DFT results

LAK on r2SCAN geometries run on amorphous Ga₂O₃, O atom (bonded to 3 Ga; 2.50 Å from the defect) (the higher in coupling of 2 such) at interstitial H (charge -1; as H on metal; nearest metals Ga at 1.5 Å, Ga at 1.9 Å, Ga at 2.9 Å, Ga at 3.2 Å and Ga at 3.3 Å) (remark: such values missed their lab check; a learned potential made the glass; usually not the lowest form at this charge) finished: ¹⁷O quadrupolar coupling constant C_Q = 6.03 MHz
DFT (r2SCAN) run on amorphous InGaZnO4 of low density (5.24 g/cm³), Zn atom (neighbours O at 1.88, 1.96 and 2.00 Å; nearest metal In at 3.02 Å; 2.09 Å from the defect) at an O vacancy (charge +1; the missing O was bonded to 1 In and 2 Zn; nearest metals Zn at 2.1 Å, Zn at 2.2 Å, In at 2.2 Å, Zn at 3.5 Å and In at 5.0 Å) (remark: a learned potential made the glass; this form is never the stable one in HSE06) finished: s contribution to the local spin moment in the PAW sphere = 0.006 electrons, p contribution to the atom's net spin in its projector augmented-wave (PAW) sphere = 0.008 electrons, d-orbital spin population in the atom's PAW sphere = 0.013 electrons